We ran PBEsol on HSE06 geometries on a Ni substitutional on Si in 4H-carborundum (4H polytype, charge 0, spin 1, on the hexagonal site of Si, about Cs symmetry, nucleus: C with 4 Si at 1.88 to 1.89 Å, 4.74 Å from the atom with the most spin, mean of 2 alike) and found that its isotropic ¹³C hyperfine coupling a is 5.01 MHz, its axial ¹³C hyperfine coupling b (A∥ = a + 2b) is 1.35 MHz and its net spin on the atom (in its Voronoi cell) is 0.024 electrons.
When a substitutional F dopant in C (carbon) (space group Fd-3m) (charge -2, spin 1/2, about Cs symmetry, nucleus: C with 3 C at 1.46 to 1.48 Å, with the most spin) is calculated with hybrid DFT (HSE06), the isotropic ¹³C hyperfine coupling a is 169 MHz, the axial ¹³C hyperfine coupling b (A∥ = a + 2b) is 69.0 MHz, the net spin on the atom (in its Voronoi cell) is 0.578 electrons, the net s spin on the atom (in its PAW sphere) is 0.035 electrons and the net p spin on the atom (in its PAW sphere) is 0.376 electrons.